Simulation summary

formula & system & functional & remark & result \\
\hline
Ru(0001) slab with a CH$_{2}$CHCH$_{2}$ adsorbate layer & surface cell area 1.02 nm² & rev-vdW-DF2 & - & mean formation energy per adsorbate (1.0 per nm², against CH4(g) and H2(g)) 1.60 eV; mean formation energy per adsorbate (2.0 per nm², against CH4(g) and H2(g)) 1.68 eV; mean formation energy per adsorbate (2.9 per nm², against CH4(g) and H2(g)) 1.74 eV; mean formation energy per adsorbate (3.9 per nm², against CH4(g) and H2(g)) 1.78 eV; mean formation energy per adsorbate (4.9 per nm², against CH4(g) and H2(g)) 2.20 eV; mean formation energy per adsorbate (5.9 per nm², against CH4(g) and H2(g)) 2.58 eV \\
layer of adsorbed CH on silicon-terminated TiSi$_{2}$ (111) with the C54 structure (Strukturbericht) & surface cell area 1.36 nm² & optB88-vdW//rev-vdW-DF2 & not checked against measurements; the surface itself rearranges & mean formation energy per adsorbate (5.1 per nm², against CH4(g) and H2(g)) 1.10 eV; mean formation energy per adsorbate (8.8 per nm², against CH4(g) and H2(g)) 1.29 eV; mean formation energy per adsorbate (11.0 per nm², against CH4(g) and H2(g)) 1.36 eV; mean formation energy per adsorbate (11.7 per nm², against CH4(g) and H2(g)) 1.46 eV \\
NH$_{2}$(ads) layer on MoSi$_{2}$(110) (tetragonal phase, Mo/Si-term.) & surface cell area 1.25 nm² & r2SCAN+rVV10//rev-vdW-DF2 & not checked against measurements; the surface itself rearranges & mean formation energy per adsorbate (11.2 per nm², against NH3(g) and H2(g)) -0.37 eV; mean formation energy per adsorbate (12.8 per nm², against NH3(g) and H2(g)) -0.28 eV; mean formation energy per adsorbate (14.4 per nm², against NH3(g) and H2(g)) -0.06 eV \\
OH adsorbed on Co/Si-terminated CoSi$_{2}$(110) & surface cell area 1.21 nm² & r2SCAN+rVV10//rev-vdW-DF2 & not checked against measurements; the surface itself rearranges; may be far too high, as forms that rebuild the surface were set aside & mean formation energy per adsorbate (14.0 per nm², against H2O(g) and H2(g)) -0.94 eV \\
adlayer of hfac on Cu(111) & 1.41 nm² cell, hfac: hexafluoroacetylacetonate & r2SCAN+rVV10//rev-vdW-DF2 & not checked against measurements & mean formation energy per adsorbate (0.7 per nm², against H2O(g), CH4(g), HF(g) and H2(g)) 9.69 eV; mean formation energy per adsorbate (2.1 per nm², against H2O(g), CH4(g), HF(g) and H2(g)) 9.51 eV; mean formation energy per adsorbate (2.8 per nm², against H2O(g), CH4(g), HF(g) and H2(g)) 9.56 eV; mean formation energy per adsorbate (3.5 per nm², against H2O(g), CH4(g), HF(g) and H2(g)) 9.93 eV \\
an adlayer of SiH on Si-terminated ZrSi2(021) (axes c < a < b) & 0.92 nm² cell & r2SCAN+rVV10//rev-vdW-DF2 & not checked against measurements & mean formation energy per adsorbate (1.1 per nm², against SiH4(g) and H2(g)) -0.87 eV; mean formation energy per adsorbate (6.6 per nm², against SiH4(g) and H2(g)) -0.59 eV; mean formation energy per adsorbate (8.7 per nm², against SiH4(g) and H2(g)) -0.44 eV; mean formation energy per adsorbate (10.9 per nm², against SiH4(g) and H2(g)) -0.30 eV \\
an adlayer of atomic B on Ni(111) & 0.85 nm² cell & optB88-vdW//rev-vdW-DF2 & not checked against measurements; the surface itself rearranges; lies above a mixture of thinner and denser layers in rev-vdW-DF2 & mean formation energy per adsorbate (4.7 per nm², against BH3(g) and H2(g)) -1.16 eV \\
an adlayer of OH on Si-terminated PtSi(011) (axes b < a < c) & 1.58 nm² cell & RPBE//rev-vdW-DF2 & not checked against measurements; the surface itself rearranges; lies above a mixture of thinner and denser layers in rev-vdW-DF2; may be far too high, as forms that rebuild the surface were set aside & mean formation energy per adsorbate (10.8 per nm², against H2O(g) and H2(g)) -0.54 eV; mean formation energy per adsorbate (12.0 per nm², against H2O(g) and H2(g)) -0.45 eV \\
layer of adsorbed NH$_{2}$ on aluminum-terminated Al$_{3}$Ta (110) & surface cell area 1.4 nm² & r2SCAN+rVV10//rev-vdW-DF2 & not checked against measurements; the surface itself rearranges; at best metastable in rev-vdW-DF2; may be far too high, as forms that rebuild the surface were set aside & mean formation energy per adsorbate (15.8 per nm², against NH3(g) and H2(g)) -0.32 eV \\
C5H4Me adsorbate layer on the (211) facet of Ir & surface cell area 1.09 nm² & RPBE//rev-vdW-DF2 & not checked against measurements & mean formation energy per adsorbate (0.9 per nm², against CH4(g) and H2(g)) 5.60 eV; mean formation energy per adsorbate (1.8 per nm², against CH4(g) and H2(g)) 5.79 eV; mean formation energy per adsorbate (2.7 per nm², against CH4(g) and H2(g)) 6.23 eV \\
IrSi(011) (Si termination, axes b < a < c) with a SiH adlayer & surface cell area 1.57 nm² & RPBE//rev-vdW-DF2 & not checked against measurements; at best metastable in rev-vdW-DF2 & mean formation energy per adsorbate (5.1 per nm², against SiH4(g) and H2(g)) -0.84 eV; mean formation energy per adsorbate (10.2 per nm², against SiH4(g) and H2(g)) -0.30 eV \\
Cl-covered HfN(100) surface with Hf/N termination (atomic Cl adlayer) & surface cell area 1.03 nm² & optB88-vdW//rev-vdW-DF2 & not checked against measurements; the program warned about an electronic state & mean formation energy per adsorbate (8.8 per nm², against Cl2(g)) -3.05 eV; mean formation energy per adsorbate (9.7 per nm², against Cl2(g)) -2.88 eV; mean formation energy per adsorbate (10.7 per nm², against Cl2(g)) -2.62 eV \\
atomic B adlayer on Mo(111) & surface cell area 1.2 nm² & r2SCAN+rVV10//rev-vdW-DF2 & - & mean formation energy per adsorbate (0.8 per nm², against BH3(g) and H2(g)) -1.33 eV; mean formation energy per adsorbate (2.5 per nm², against BH3(g) and H2(g)) -2.03 eV; mean formation energy per adsorbate (8.3 per nm², against BH3(g) and H2(g)) -1.89 eV; mean formation energy per adsorbate (11.6 per nm², against BH3(g) and H2(g)) -1.86 eV; mean formation energy per adsorbate (17.5 per nm², against BH3(g) and H2(g)) -1.73 eV; mean formation energy per adsorbate (23.3 per nm², against BH3(g) and H2(g)) -1.63 eV \\
W(110) slab with a CH adsorbate layer & surface cell area 1.14 nm² & optB88-vdW//rev-vdW-DF2 & - & mean formation energy per adsorbate (0.9 per nm², against CH4(g) and H2(g)) -0.05 eV; mean formation energy per adsorbate (3.5 per nm², against CH4(g) and H2(g)) -0.15 eV; mean formation energy per adsorbate (5.3 per nm², against CH4(g) and H2(g)) 0.10 eV; mean formation energy per adsorbate (7.0 per nm², against CH4(g) and H2(g)) 0.22 eV; mean formation energy per adsorbate (8.8 per nm², against CH4(g) and H2(g)) 0.35 eV; mean formation energy per adsorbate (10.5 per nm², against CH4(g) and H2(g)) 0.45 eV \\
an adlayer of C2H5 on Al-terminated RuAl(100) & 1.07 nm² cell & rev-vdW-DF2 & not checked against measurements & mean formation energy per adsorbate (8.4 per nm², against CH4(g) and H2(g)) 1.33 eV; mean formation energy per adsorbate (9.3 per nm², against CH4(g) and H2(g)) 1.57 eV \\
an adlayer of OH on Ni/Si-terminated NiSi(010) (axes b < a < c) & 1.16 nm² cell & rev-vdW-DF2 & not checked against measurements; the surface itself rearranges & mean formation energy per adsorbate (8.7 per nm², against H2O(g) and H2(g)) -1.18 eV; mean formation energy per adsorbate (10.4 per nm², against H2O(g) and H2(g)) -1.04 eV; mean formation energy per adsorbate (12.1 per nm², against H2O(g) and H2(g)) -0.93 eV \\
atomic O adsorbed on Ni-terminated δ-Ni$_{2}$Si(100) (axes b < a < c) & surface cell area 1.05 nm² & optB88-vdW//rev-vdW-DF2 & not checked against measurements; the surface itself rearranges & mean formation energy per adsorbate (7.6 per nm², against O2(g)) -2.58 eV; mean formation energy per adsorbate (9.6 per nm², against O2(g)) -2.55 eV \\
overlayer of NH$_{2}$ on the N-terminated (10$\bar{1}$1) surface of ε-TaN & surface cell area 1.12 nm² & RPBE//rev-vdW-DF2 & not checked against measurements & mean formation energy per adsorbate (0.9 per nm², against NH3(g) and H2(g)) -1.45 eV; mean formation energy per adsorbate (3.6 per nm², against NH3(g) and H2(g)) -1.40 eV; mean formation energy per adsorbate (7.1 per nm², against NH3(g) and H2(g)) -0.94 eV; mean formation energy per adsorbate (8.9 per nm², against NH3(g) and H2(g)) -0.66 eV; mean formation energy per adsorbate (9.8 per nm², against NH3(g) and H2(g)) -0.50 eV; mean formation energy per adsorbate (10.7 per nm², against NH3(g) and H2(g)) -0.35 eV \\
layer of adsorbed NH on silicon-terminated NiSi$_{2}$ (111) & surface cell area 1.15 nm² & RPBE//rev-vdW-DF2 & not checked against measurements; the surface itself rearranges & mean formation energy per adsorbate (12.2 per nm², against NH3(g) and H2(g)) 0.58 eV \\
C5H5 overlayer on Si-terminated Mo$_{3}$Si(110) & surface cell area 1.35 nm² & rev-vdW-DF2 & not checked against measurements & mean formation energy per adsorbate (5.2 per nm², against CH4(g) and H2(g)) 5.91 eV; mean formation energy per adsorbate (5.9 per nm², against CH4(g) and H2(g)) 6.11 eV \\
layer of adsorbed CN on aluminum-terminated Al$_{3}$Ti (110) & surface cell area 1.4 nm² & optB88-vdW//rev-vdW-DF2 & not checked against measurements; the surface itself rearranges; lies above a mixture of thinner and denser layers in rev-vdW-DF2 & mean formation energy per adsorbate (5.7 per nm², against CH4(g), NH3(g) and H2(g)) 1.82 eV \\
I adlayer on the Si-terminated TaSi$_{2}$(10$\bar{1}$2) surface & surface cell area 1.53 nm² & r2SCAN+rVV10//rev-vdW-DF2 & not checked against measurements; the surface itself rearranges & mean formation energy per adsorbate (7.9 per nm², against I2(g)) -1.34 eV \\
Ti adatom overlayer on Si/Ti-terminated Ti$_{5}$Si$_{3}$(0001) & surface cell area 1.44 nm² & optB88-vdW//rev-vdW-DF2 & not checked against measurements & mean formation energy per adsorbate (0.7 per nm², against Ti(s)) 0.03 eV \\
Co(0001) slab with a CH$_{3}$O adsorbate layer & surface cell area 0.85 nm² & optB88-vdW//rev-vdW-DF2 & not checked against measurements & mean formation energy per adsorbate (1.2 per nm², against CH4(g), H2O(g) and H2(g)) 0.26 eV; mean formation energy per adsorbate (2.4 per nm², against CH4(g), H2O(g) and H2(g)) 0.32 eV; mean formation energy per adsorbate (3.5 per nm², against CH4(g), H2O(g) and H2(g)) 0.34 eV; mean formation energy per adsorbate (4.7 per nm², against CH4(g), H2O(g) and H2(g)) 0.38 eV; mean formation energy per adsorbate (5.9 per nm², against CH4(g), H2O(g) and H2(g)) 0.43 eV; mean formation energy per adsorbate (7.1 per nm², against CH4(g), H2O(g) and H2(g)) 0.46 eV \\